{"compound": "monoclinic Sr6As2PAt3", "space_group": "C2/m", "method": "r²SCAN", "E_form [eV atom⁻¹]": -1.70}
{"compound": "Hf2AsP", "space_group": "P63/mmc", "method": "WC", "remark": "doubtful: it includes the strain energy of another functional's geometry", "E_form [eV atom⁻¹]": -1.27}
{"compound": "monoclinic TiMo2NbTe4Se4", "space_group": "Pm", "method": "rev-vdW-DF2", "E_form [eV atom⁻¹]": -0.57}
{"compound": "SrAs2Se3S", "space_group": "P1", "method": "GGA-PBEsol", "E_form [eV atom⁻¹]": -0.63}
{"compound": "trigonal RaCd2Sb2", "space_group": "P-3m1", "method": "PET-MAD-S 1.6 (machine-learned potential)", "E_form [eV atom⁻¹]": -0.59}
{"compound": "monoclinic Y2O3", "method": "r2SCAN+rVV10", "remark": "doubtful: it includes the strain energy of another functional's geometry", "E_form [eV atom⁻¹]": -3.96, "lab value": "Y2O3 (Ia-3): formation enthalpy -3.9523 eV/atom"}
{"compound": "tetragonal TaMo3W2Al2", "space_group": "I4mm", "method": "HSE", "E_form [eV atom⁻¹]": 0.00}
{"compound": "triclinic Pt5PdTe4S8", "space_group": "P1", "method": "r2SCAN+D3(BJ)", "E_form [eV atom⁻¹]": -0.41}
{"compound": "monoclinic KCNSe", "space_group": "P2_1/c", "method": "LDA", "remark": "doubtful: it includes the strain energy of another functional's geometry", "E_form [eV atom⁻¹]": -0.28}
{"compound": "orthorhombic Sr2HfTe4", "space_group": "Pbam", "method": "LDA", "remark": "doubtful: it includes the strain energy of another functional's geometry", "E_form [eV atom⁻¹]": -1.31}
{"compound": "monoclinic Al6NAsSb4", "space_group": "C2", "method": "HSE", "E_form [eV atom⁻¹]": -0.31}
{"compound": "triclinic Cu8GaAl2", "space_group": "P-1", "method": "LDA", "remark": "doubtful: it includes the strain energy of another functional's geometry", "E_form [eV atom⁻¹]": -0.17}
{"compound": "orthorhombic MnRh6Cd4In", "space_group": "Amm2", "method": "r²SCAN", "E_form [eV atom⁻¹]": -0.22}
{"compound": "In3AsSb2", "space_group": "Cmc21", "method": "PET-OMat-S (machine-learned potential)", "E_form [eV atom⁻¹]": 0.00}
{"compound": "tetragonal ScRuPtSn", "space_group": "I-4m2", "method": "PET-OMat-S (machine-learned potential)", "E_form [eV atom⁻¹]": -0.69}
{"compound": "tetragonal ordered SrMg0.5Zn0.5", "space_group": "P4/mmm", "method": "GGA-PBEsol", "E_form [eV atom⁻¹]": -0.10}